Computed values

crystal  symmetry  system  method  remark  result
trigonal Ti2CN  P3m1, #156  Hf_Ti (site 6 of 6), 1/24 substitution  MACE-MPA-0 (machine-learned potential)  -  energy of substitution -0.1 eV
rhombohedral SrTiF6  R-3m, #166  (11-20) surface, 10.7-Å-thick slab  r²SCAN  -  ionization potential 9.7 eV
orthorhombic Sr2NiPdIn2  Pmn21, #31  -  SevenNet-l3i5 (machine-learned potential)  -  enthalpy of formation -0.5 eV per atom
tetragonal Fe4Pt  I4/m, #87  (110) surface, 9.2-Å-thick slab  GGA-PBEsol  -  computed electronic band gap 0.0 eV
rocksalt GaAs  Fm-3m, #225  -  rSCAN  -  mean density of states in a window of roughly ±0.4 eV centred on E_F 0.465 states/eV per atom
rhombohedral Y3ScO6  R-3, #148  -  DD-r2SCANH  -  computed maximum gap around the Fermi energy 7.346 eV; computed occupied-unoccupied gap 7.346 eV
cubic Ta3Al2C  P4132, #213  -  AM05  doubtful: it includes the strain energy of another functional's geometry  enthalpy of formation -0.5 eV per atom
monoclinic VWAs8  C2, #5  -  r²SCAN  -  computed electronic band gap 0.0 eV
orthorhombic CoSe2  Pnnm, #58  Ni_Co, 1/8 substitution  LDA  -  mean density of states in a window of roughly ±0.4 eV centred on E_F 0.700 states/eV per atom
trigonal SrCuO6I  P312, #149  (11-20) surface, 5.1-Å-thick slab  r²SCAN  -  avg. NN distance r_NN 1.879 angstrom; film thickness measured between the outermost atomic centers 4.024 angstrom; minimum atomic pair distance r_min 1.754 angstrom
rhombohedral Rh2Co3  R-3m, #166  (10-11) surface, 6.7-Å-thick slab  r²SCAN  -  electron work function 4.5 eV
Pt3Au2  -  (0001) film, about 12 Å thick ({111} on the underlying cubic axes)  PBEsol+SOC  -  electron work function 5.9 eV